ZrGd3O [P-4m2, tetragonal] by DFT (r2SCAN) → Hill shear modulus 37.60 GPa, Young's modulus E in the Hill approximation 94.03 GPa, elastic constant C11 89.48 GPa, elastic constant C12 46.53 GPa, elastic constant C13 48.46 GPa, elastic constant C33 100.2 GPa
LaBiAl2O6 [R3], +3% biaxial strain in the (0001) plane by DFT (LDA) → atomic volume 11 Å^3/atom
Fe3V [Pm-3m, cubic], uniaxial strain ∥ [111]: -0.5% by DFT-PBEsol (remark: doubtful) → total magnetic moment per atom 0.7 μ_B/atom
AlIn3P3Sb [R3m, rhombohedral], sheared by +2.25% between the [0001] and [11-20] axes by DFT (r2SCAN) → theoretical E_g 0.0 eV